Simulation summary

## MoReS3Se, two-dimensional (2D) nanosheet, under an in-plane biaxial strain of -1%
PBEsol results
remark: doubtful
work function Φ: 4.3 eV

## titanium diselenide, two-dimensional (2D) nanosheet, under an in-plane biaxial strain of +1%
PBEsol results
work function Φ: 5.4 eV

## Ta4SeO, two-dimensional (2D) nanosheet
SCAN results
remark: doubtful
work function Φ: 3.8 eV

## W2ReMoO8, two-dimensional (2D) nanosheet
LDA results
work function Φ: 5.2 eV